Relaxed structures from a DFT study of interstitial O at the threading edge (a-type) dislocation in GaN (P63mc)

They can include metastable forms and reference structures, such as a clean host or a free molecule. Learned potentials proposed many of the starting structures, and made any amorphous part.

The host after the guest has left (340 Ga and 340 N atoms), relaxed in r2SCAN:
680
Lattice="27.1075 0 -0.0001 1.6682 27.6389 -0.0003 0 0 10.3674" pbc="T T T"
Ga 16.178 0.231 0.002
Ga 19.537 0.185 0.01
Ga 22.924 0.295 0.013
Ga 26.315 0.447 0.009
Ga 2.599 0.605 0.004
Ga 5.985 0.713 0
Ga 17.877 2.915 0.001
Ga 21.194 2.923 0.004
Ga 24.54 3.027 0.003
Ga 0.806 3.175 0.001
Ga 24.286 8.469 -0.001
Ga 22.67 11.2 -0.001
Ga 25.704 11.361 0
Ga 24.124 14.1 0.002
Ga 27.11 14.321 0.004
Ga 2.992 14.538 0.001
Ga 22.546 16.805 0.009
Ga 25.511 17.069 0.014
Ga 1.418 17.262 0.01
Ga 4.482 17.386 0.003
Ga 23.803 19.817 0.032
Ga 26.851 19.976 0.022
Ga 2.863 20.106 0.01
Ga 6.011 20.172 0.002
Ga 24.912 22.613 0.027
Ga 28.207 22.768 0.013
Ga 4.37 22.876 0.005
Ga 19.531 25.062 0.021
Ga 22.981 25.191 0.031
Ga 26.388 25.36 0.018
Ga 2.647 25.51 0.009
Ga 5.989 25.615 0.002
Ga 20.903 19.474 0.177
N 20.03 21.265 0.233
Ga 21.603 22.431 0.171
N 18.017 8.403 1.945
N 21.152 8.393 1.947
N 14.914 8.511 1.943
N 24.288 8.474 1.948
N 27.386 8.639 1.946
N 11.884 8.713 1.938
N 3.286 8.86 1.931
N 9.047 9.11 1.899
N 6.102 9.229 1.883
N 19.599 11.165 1.934
N 22.666 11.209 1.94
N 16.55 11.254 1.932
N 25.698 11.378 1.944
N 13.552 11.457 1.932
N 1.586 11.596 1.94
N 10.622 11.757 1.922
N 4.527 11.864 1.921
N 7.594 11.93 1.918
N 21.118 13.929 1.923
N 18.094 13.981 1.919
N 24.116 14.114 1.941
N 15.112 14.198 1.923
N 27.099 14.344 1.946
N 12.15 14.462 1.926
N 2.98 14.56 1.938
N 9.122 14.633 1.929
N 6.039 14.663 1.932
N 19.615 16.663 1.9
N 22.556 16.808 1.934
N 16.664 16.915 1.901
N 13.698 17.189 1.92
N 1.412 17.279 1.949
N 4.479 17.397 1.944
N 7.578 17.425 1.938
N 10.664 17.357 1.931
N 18.363 19.549 1.87
N 15.38 19.896 1.909
N 12.291 20.072 1.93
N 6.011 20.171 1.948
N 9.163 20.161 1.941
N 17.427 22.49 1.897
N 14.138 22.71 1.934
N 10.874 22.851 1.946
N 16.184 0.198 1.972
N 19.536 0.158 1.978
N 22.928 0.27 1.976
N 12.771 0.402 1.965
N 26.317 0.414 1.97
N 2.6 0.573 1.968
N 9.358 0.622 1.968
N 5.987 0.692 1.97
N 17.876 2.894 1.965
N 21.191 2.9 1.967
N 14.545 2.985 1.965
N 24.542 3.003 1.966
N 0.809 3.145 1.965
N 11.145 3.189 1.967
N 4.223 3.322 1.968
N 7.684 3.437 1.98
N 19.546 5.62 1.958
N 16.287 5.664 1.958
N 22.809 5.658 1.959
N 12.993 5.796 1.962
N 26.1 5.771 1.959
N 2.321 5.939 1.962
N 9.598 6.062 1.974
N 5.742 6.213 1.969
N 25.506 17.09 1.954
N 23.732 19.804 1.973
N 26.831 19.975 1.965
N 2.857 20.106 1.956
N 24.957 22.591 1.986
N 28.221 22.75 1.969
N 4.374 22.862 1.96
N 7.625 22.9 1.953
N 19.53 25.015 1.995
N 23.001 25.177 1.994
N 16.051 25.26 1.959
N 26.396 25.332 1.978
N 2.649 25.482 1.968
N 12.649 25.479 1.956
N 5.989 25.593 1.964
N 9.309 25.597 1.96
N 21.715 22.403 2.076
Ga 19.815 18.475 2.501
Ga 22.318 18.646 2.533
Ga 18.885 21.325 2.453
Ga 19.532 2.012 2.597
Ga 16.198 2.057 2.593
Ga 22.889 2.106 2.599
Ga 12.808 2.248 2.593
Ga 26.261 2.247 2.598
Ga 2.55 2.413 2.597
Ga 9.379 2.48 2.597
Ga 5.97 2.552 2.598
Ga 17.906 4.739 2.592
Ga 21.184 4.744 2.594
Ga 14.612 4.829 2.591
Ga 24.482 4.838 2.594
Ga 0.7 4.977 2.593
Ga 11.246 5.028 2.597
Ga 4.101 5.162 2.594
Ga 7.728 5.296 2.637
Ga 16.429 7.503 2.591
Ga 19.58 7.46 2.592
Ga 22.744 7.497 2.593
Ga 13.319 7.626 2.592
Ga 25.895 7.605 2.594
Ga 1.882 7.755 2.593
Ga 10.288 7.837 2.596
Ga 4.867 7.96 2.589
Ga 18.05 10.237 2.587
Ga 21.144 10.226 2.59
Ga 14.989 10.35 2.586
Ga 24.23 10.309 2.594
Ga 27.269 10.477 2.593
Ga 11.986 10.557 2.585
Ga 3.153 10.692 2.588
Ga 9.064 10.916 2.588
Ga 6.072 11.004 2.585
Ga 19.593 12.985 2.582
Ga 22.663 13.031 2.59
Ga 16.545 13.083 2.578
Ga 25.675 13.214 2.594
Ga 13.552 13.299 2.578
Ga 1.554 13.435 2.592
Ga 10.591 13.576 2.584
Ga 4.534 13.669 2.591
Ga 7.574 13.729 2.588
Ga 21.121 15.727 2.579
Ga 18.076 15.797 2.567
Ga 24.106 15.943 2.599
Ga 15.103 16.035 2.569
Ga 27.073 16.186 2.598
Ga 12.134 16.294 2.578
Ga 2.977 16.382 2.596
Ga 6.035 16.48 2.591
Ga 9.105 16.452 2.586
Ga 16.769 18.732 2.56
Ga 25.349 18.923 2.609
Ga 13.778 19.025 2.567
Ga 1.33 19.108 2.6
Ga 4.451 19.224 2.594
Ga 10.702 19.186 2.58
Ga 7.584 19.252 2.588
Ga 23.356 21.631 2.627
Ga 15.701 21.712 2.564
Ga 26.631 21.802 2.604
Ga 2.771 21.935 2.597
Ga 12.462 21.9 2.573
Ga 6.006 22.003 2.59
Ga 9.233 21.992 2.583
Ga 21.344 24.174 2.629
Ga 17.722 24.309 2.579
Ga 24.745 24.417 2.605
Ga 14.293 24.542 2.576
Ga 28.114 24.578 2.601
Ga 4.341 24.696 2.595
Ga 7.646 24.737 2.589
Ga 10.949 24.687 2.583
Ga 19.528 26.905 2.598
Ga 22.929 27.009 2.602
Ga 16.104 27.106 2.589
Ga 26.325 27.162 2.603
Ga 2.606 27.316 2.599
Ga 12.69 27.325 2.588
Ga 5.981 27.438 2.594
Ga 9.325 27.445 2.591
Ga 7.539 8.416 2.716
N 19.621 18.426 4.428
N 18.907 21.328 4.402
N 16.435 7.501 4.537
N 19.581 7.462 4.539
N 22.741 7.5 4.54
N 13.332 7.616 4.533
N 25.883 7.602 4.538
N 1.855 7.742 4.53
N 10.311 7.813 4.526
N 4.823 7.932 4.516
N 7.524 8.127 4.518
N 18.046 10.228 4.529
N 21.145 10.219 4.532
N 14.98 10.332 4.527
N 24.233 10.299 4.535
N 11.972 10.535 4.526
N 27.272 10.459 4.534
N 3.156 10.674 4.526
N 9.043 10.866 4.509
N 6.08 10.967 4.5
N 19.592 12.976 4.519
N 22.67 13.021 4.528
N 16.528 13.061 4.515
N 25.687 13.194 4.535
N 13.531 13.274 4.52
N 1.567 13.413 4.534
N 10.57 13.548 4.518
N 4.545 13.647 4.522
N 7.568 13.706 4.516
N 21.127 15.729 4.512
N 18.052 15.767 4.496
N 24.122 15.92 4.537
N 15.082 16.01 4.507
N 27.087 16.162 4.542
N 12.116 16.27 4.518
N 2.987 16.365 4.536
N 9.096 16.435 4.524
N 6.037 16.466 4.529
N 22.495 18.626 4.487
N 16.709 18.717 4.482
N 13.754 19.008 4.51
N 1.35 19.098 4.548
N 4.458 19.217 4.542
N 7.584 19.245 4.535
N 10.694 19.176 4.526
N 15.713 21.723 4.527
N 12.467 21.905 4.534
N 6.007 22.01 4.548
N 9.236 21.998 4.541
N 14.293 24.568 4.543
N 10.95 24.706 4.547
N 19.533 2.038 4.562
N 16.194 2.083 4.559
N 22.889 2.136 4.56
N 12.804 2.279 4.559
N 26.259 2.278 4.558
N 2.55 2.443 4.561
N 9.375 2.504 4.566
N 5.971 2.574 4.568
N 14.615 4.848 4.552
N 17.908 4.754 4.551
N 21.185 4.761 4.551
N 24.478 4.858 4.551
N 0.69 4.998 4.551
N 11.246 5.054 4.56
N 4.094 5.186 4.559
N 7.71 5.31 4.591
N 25.403 18.909 4.553
N 23.36 21.605 4.604
N 26.623 21.807 4.571
N 2.769 21.943 4.557
N 17.721 24.339 4.552
N 21.308 24.261 4.599
N 24.741 24.447 4.578
N 28.113 24.604 4.565
N 4.343 24.717 4.557
N 7.648 24.754 4.551
N 19.522 26.939 4.572
N 22.926 27.048 4.571
N 16.099 27.138 4.558
N 26.324 27.196 4.566
N 2.607 27.347 4.561
N 12.686 27.353 4.555
N 5.983 27.463 4.56
N 9.324 27.468 4.557
Ga 19.591 16.649 5.149
Ga 18.285 19.627 5.068
Ga 15.348 19.891 5.145
Ga 17.514 22.473 5.112
Ga 16.178 0.231 5.184
Ga 19.536 0.189 5.194
Ga 22.929 0.303 5.197
Ga 12.766 0.434 5.181
Ga 26.317 0.449 5.193
Ga 2.6 0.605 5.188
Ga 9.355 0.646 5.181
Ga 5.985 0.713 5.184
Ga 17.877 2.916 5.185
Ga 21.194 2.925 5.187
Ga 14.543 3.011 5.181
Ga 24.542 3.03 5.187
Ga 0.806 3.176 5.185
Ga 11.142 3.22 5.181
Ga 4.222 3.357 5.181
Ga 7.682 3.449 5.182
Ga 19.549 5.631 5.181
Ga 16.292 5.673 5.179
Ga 22.808 5.67 5.182
Ga 12.998 5.806 5.174
Ga 26.094 5.783 5.179
Ga 2.313 5.95 5.171
Ga 9.594 6.079 5.17
Ga 5.751 6.254 5.165
Ga 18.019 8.399 5.18
Ga 21.153 8.39 5.181
Ga 14.917 8.498 5.18
Ga 24.286 8.469 5.183
Ga 27.378 8.624 5.183
Ga 11.887 8.691 5.18
Ga 3.272 8.837 5.177
Ga 9.006 9.052 5.167
Ga 6.117 9.176 5.156
Ga 16.54 11.237 5.175
Ga 19.598 11.157 5.178
Ga 22.67 11.2 5.183
Ga 13.539 11.434 5.174
Ga 25.706 11.359 5.185
Ga 1.592 11.574 5.182
Ga 10.598 11.726 5.173
Ga 4.54 11.837 5.176
Ga 7.587 11.905 5.173
Ga 21.12 13.927 5.18
Ga 18.08 13.96 5.169
Ga 24.128 14.092 5.188
Ga 15.093 14.175 5.166
Ga 27.113 14.32 5.187
Ga 12.128 14.437 5.171
Ga 2.993 14.538 5.185
Ga 6.042 14.648 5.18
Ga 9.109 14.615 5.176
Ga 22.568 16.798 5.186
Ga 16.648 16.9 5.153
Ga 25.523 17.068 5.198
Ga 13.682 17.167 5.163
Ga 1.423 17.262 5.194
Ga 10.653 17.342 5.174
Ga 4.485 17.386 5.187
Ga 7.575 17.415 5.18
Ga 23.823 19.792 5.223
Ga 26.863 19.974 5.203
Ga 2.868 20.106 5.193
Ga 12.284 20.066 5.166
Ga 6.014 20.172 5.185
Ga 9.162 20.16 5.177
Ga 24.948 22.622 5.23
Ga 14.148 22.726 5.159
Ga 28.214 22.77 5.201
Ga 4.373 22.877 5.189
Ga 7.626 22.912 5.182
Ga 10.877 22.863 5.173
Ga 19.52 25.066 5.203
Ga 23.008 25.225 5.221
Ga 16.052 25.287 5.176
Ga 26.394 25.364 5.202
Ga 2.649 25.511 5.193
Ga 12.649 25.505 5.175
Ga 5.989 25.615 5.186
Ga 9.309 25.618 5.18
Ga 21.783 22.538 5.323
Ga 20.986 19.292 5.352
N 18.233 19.577 7.02
N 12.772 0.4 7.149
N 17.876 2.895 7.149
N 14.545 2.986 7.148
N 24.541 3.003 7.149
N 0.808 3.146 7.149
N 19.546 5.621 7.141
N 16.287 5.664 7.142
N 22.809 5.659 7.142
N 12.993 5.796 7.146
N 26.099 5.772 7.143
N 2.321 5.939 7.146
N 18.018 8.404 7.128
N 21.153 8.395 7.131
N 14.914 8.51 7.127
N 24.287 8.477 7.132
N 27.385 8.64 7.13
N 11.884 8.712 7.122
N 3.286 8.86 7.115
N 9.047 9.109 7.083
N 6.102 9.228 7.067
N 19.6 11.169 7.118
N 22.664 11.216 7.124
N 16.549 11.251 7.115
N 25.696 11.381 7.128
N 13.551 11.454 7.116
N 1.585 11.596 7.123
N 10.622 11.756 7.106
N 4.527 11.864 7.105
N 7.593 11.93 7.101
N 21.116 13.949 7.109
N 18.089 13.974 7.1
N 24.112 14.124 7.126
N 15.109 14.193 7.105
N 27.099 14.343 7.129
N 12.147 14.46 7.11
N 2.98 14.559 7.122
N 9.121 14.632 7.112
N 6.039 14.663 7.116
N 19.594 16.668 7.071
N 16.649 16.907 7.086
N 22.547 16.861 7.124
N 25.513 17.091 7.138
N 13.689 17.189 7.105
N 1.414 17.279 7.134
N 4.48 17.397 7.128
N 7.576 17.425 7.121
N 10.659 17.358 7.114
N 15.316 19.906 7.085
N 26.868 19.984 7.145
N 2.869 20.108 7.138
N 12.269 20.076 7.11
N 6.012 20.173 7.131
N 9.156 20.163 7.123
N 17.502 22.458 7.108
N 14.144 22.714 7.119
N 4.372 22.863 7.144
N 7.624 22.901 7.137
N 10.874 22.853 7.13
N 16.058 25.25 7.144
N 12.651 25.479 7.14
N 5.988 25.594 7.148
N 9.309 25.598 7.144
N 16.182 0.202 7.154
N 19.535 0.16 7.162
N 22.926 0.27 7.16
N 26.316 0.414 7.154
N 2.599 0.573 7.152
N 9.358 0.622 7.152
N 5.987 0.692 7.154
N 21.191 2.901 7.151
N 11.145 3.188 7.151
N 4.223 3.322 7.152
N 7.685 3.437 7.163
N 9.599 6.062 7.157
N 5.741 6.213 7.153
N 20.94 19.599 7.156
N 23.828 19.818 7.158
N 21.612 22.424 7.177
N 24.927 22.596 7.179
N 28.213 22.752 7.154
N 19.523 25.032 7.174
N 22.996 25.178 7.181
N 26.394 25.332 7.161
N 2.649 25.483 7.152
Ga 18.062 15.783 7.749
Ga 16.682 18.732 7.712
Ga 18.909 21.227 7.714
Ga 15.708 21.706 7.721
Ga 19.532 2.014 7.782
Ga 16.196 2.059 7.777
Ga 22.889 2.107 7.784
Ga 12.809 2.247 7.776
Ga 26.261 2.247 7.782
Ga 2.55 2.413 7.781
Ga 9.38 2.479 7.781
Ga 5.97 2.552 7.781
Ga 17.906 4.739 7.776
Ga 21.184 4.744 7.778
Ga 14.612 4.83 7.775
Ga 24.481 4.838 7.778
Ga 0.699 4.978 7.777
Ga 11.246 5.027 7.78
Ga 4.101 5.162 7.778
Ga 7.728 5.295 7.821
Ga 16.429 7.504 7.775
Ga 19.58 7.461 7.775
Ga 22.744 7.498 7.777
Ga 13.319 7.626 7.776
Ga 25.894 7.606 7.778
Ga 1.881 7.756 7.777
Ga 10.288 7.837 7.78
Ga 4.867 7.96 7.773
Ga 18.05 10.238 7.771
Ga 21.144 10.228 7.774
Ga 14.988 10.348 7.77
Ga 24.228 10.313 7.778
Ga 27.268 10.479 7.777
Ga 11.985 10.556 7.769
Ga 3.152 10.692 7.771
Ga 9.063 10.915 7.772
Ga 6.072 11.004 7.768
Ga 19.595 12.991 7.765
Ga 22.659 13.04 7.775
Ga 16.541 13.078 7.762
Ga 25.671 13.219 7.779
Ga 13.549 13.295 7.761
Ga 1.554 13.434 7.776
Ga 10.589 13.575 7.768
Ga 4.534 13.668 7.774
Ga 7.573 13.728 7.771
Ga 21.115 15.757 7.76
Ga 15.089 16.026 7.75
Ga 24.098 15.956 7.779
Ga 27.076 16.183 7.783
Ga 12.127 16.291 7.761
Ga 2.978 16.381 7.78
Ga 6.035 16.48 7.775
Ga 9.102 16.451 7.769
Ga 19.591 18.441 7.756
Ga 22.447 18.688 7.829
Ga 25.404 18.929 7.797
Ga 13.74 19.026 7.752
Ga 1.349 19.11 7.787
Ga 4.456 19.224 7.778
Ga 10.689 19.187 7.764
Ga 7.582 19.252 7.772
Ga 23.3 21.613 7.807
Ga 26.618 21.803 7.792
Ga 2.768 21.936 7.781
Ga 12.463 21.9 7.753
Ga 6.005 22.003 7.774
Ga 9.233 21.993 7.766
Ga 21.311 24.202 7.816
Ga 17.734 24.298 7.758
Ga 24.741 24.421 7.799
Ga 14.295 24.543 7.76
Ga 28.113 24.58 7.787
Ga 4.341 24.697 7.779
Ga 7.646 24.738 7.773
Ga 10.949 24.688 7.766
Ga 19.524 26.915 7.784
Ga 22.927 27.012 7.794
Ga 16.106 27.101 7.77
Ga 26.324 27.162 7.788
Ga 2.605 27.316 7.783
Ga 12.691 27.324 7.771
Ga 5.981 27.438 7.778
Ga 9.325 27.445 7.774
Ga 7.539 8.415 7.9
N 16.645 18.686 9.649
N 19.533 2.036 9.746
N 16.194 2.083 9.743
N 22.888 2.131 9.744
N 12.804 2.28 9.742
N 26.259 2.277 9.742
N 2.549 2.443 9.745
N 14.615 4.848 9.735
N 17.908 4.753 9.735
N 21.185 4.76 9.735
N 24.477 4.856 9.734
N 0.69 4.998 9.735
N 11.246 5.054 9.744
N 4.093 5.186 9.742
N 16.435 7.5 9.72
N 19.582 7.461 9.723
N 22.742 7.499 9.724
N 13.331 7.615 9.716
N 25.883 7.602 9.721
N 1.855 7.742 9.714
N 10.31 7.813 9.71
N 4.822 7.932 9.699
N 7.523 8.127 9.702
N 18.046 10.226 9.712
N 21.145 10.218 9.716
N 14.978 10.33 9.711
N 24.233 10.299 9.718
N 11.97 10.533 9.71
N 27.271 10.461 9.718
N 3.155 10.674 9.71
N 9.042 10.865 9.693
N 6.079 10.967 9.684
N 19.59 12.973 9.702
N 22.669 13.021 9.711
N 16.524 13.056 9.699
N 25.683 13.197 9.719
N 13.526 13.268 9.703
N 1.565 13.414 9.718
N 10.567 13.547 9.702
N 4.544 13.647 9.706
N 7.566 13.706 9.7
N 21.12 15.726 9.687
N 18.047 15.757 9.678
N 24.107 15.93 9.715
N 15.066 15.995 9.689
N 27.08 16.164 9.727
N 12.109 16.268 9.701
N 2.984 16.365 9.72
N 9.092 16.434 9.708
N 6.035 16.466 9.713
N 19.587 18.403 9.673
N 25.388 18.911 9.744
N 13.734 19.006 9.698
N 1.343 19.099 9.736
N 4.454 19.218 9.727
N 7.58 19.245 9.719
N 10.686 19.175 9.711
N 18.851 21.259 9.686
N 15.703 21.708 9.69
N 2.766 21.943 9.74
N 12.463 21.903 9.715
N 6.006 22.01 9.732
N 9.234 21.998 9.724
N 17.72 24.333 9.731
N 14.294 24.566 9.728
N 28.11 24.603 9.75
N 4.342 24.717 9.741
N 10.949 24.706 9.73
N 7.647 24.754 9.735
N 16.099 27.14 9.739
N 26.323 27.194 9.75
N 2.606 27.347 9.745
N 12.686 27.353 9.739
N 5.982 27.463 9.744
N 9.324 27.468 9.741
N 9.375 2.504 9.75
N 5.971 2.574 9.752
N 7.71 5.31 9.775
N 22.439 18.646 9.768
N 23.328 21.617 9.774
N 26.615 21.808 9.754
N 21.294 24.242 9.787
N 24.736 24.448 9.765
N 19.518 26.939 9.758
N 22.922 27.036 9.759
Ga 5.751 6.255 10.348
Ga 6.117 9.176 10.339
Ga 16.63 16.868 10.337
Ga 13.675 17.163 10.348
Ga 18.196 19.495 10.322
Ga 15.321 19.885 10.338
Ga 17.41 22.506 10.323
Ga 14.137 22.725 10.342
Ga 12.766 0.435 10.365
Ga 9.355 0.646 10.365
Ga 14.543 3.011 10.365
Ga 11.142 3.22 10.364
Ga 4.222 3.357 10.365
Ga 7.682 3.449 10.366
Ga 19.549 5.63 10.365
Ga 16.292 5.672 10.362
Ga 22.808 5.67 10.365
Ga 12.998 5.805 10.358
Ga 26.093 5.783 10.363
Ga 2.313 5.95 10.355
Ga 9.593 6.078 10.354
Ga 18.019 8.398 10.364
Ga 21.153 8.39 10.365
Ga 14.916 8.497 10.363
Ga 27.378 8.624 10.366
Ga 11.886 8.69 10.364
Ga 3.272 8.838 10.361
Ga 9.005 9.051 10.35
Ga 16.539 11.233 10.36
Ga 19.598 11.155 10.362
Ga 13.537 11.43 10.358
Ga 1.591 11.574 10.365
Ga 10.596 11.725 10.356
Ga 4.539 11.837 10.36
Ga 7.586 11.905 10.357
Ga 21.119 13.925 10.359
Ga 18.077 13.954 10.355
Ga 15.087 14.165 10.351
Ga 12.125 14.435 10.355
Ga 6.04 14.648 10.364
Ga 9.107 14.614 10.36
Ga 19.591 16.634 10.353
Ga 10.649 17.342 10.358
Ga 7.573 17.415 10.364
Ga 12.271 20.067 10.355
Ga 9.157 20.16 10.362
Ga 7.625 22.912 10.365
Ga 10.875 22.864 10.357
Ga 16.048 25.296 10.36
Ga 12.647 25.505 10.36
Ga 9.308 25.618 10.364
